First-principles data

[PBEsol] Na3CuO3 in P42/mnm, +0.75% biaxial strain in the (110) plane: length of lattice vector a = 9.180 angstrom, unit cell dimension c = 4.469 angstrom, volumetric mass density = 3.184 g/cc, avg. NN distance rNN = 2.016 angstrom, shortest Cu–neighbor distance in the first coordination shell = 1.825 angstrom, distance from copper to the furthest atom in its first coordination sphere = 1.878 angstrom
[PBEsol] HfTi2VS8 in P2/m, No. 10: length of lattice vector a = 5.357 angstrom, lattice parameter b = 3.366 angstrom, unit cell dimension c = 12.19 angstrom, volumetric mass density = 4.394 g/cc, avg. NN distance rNN = 2.379 angstrom, conventional-cell β = 90.32 °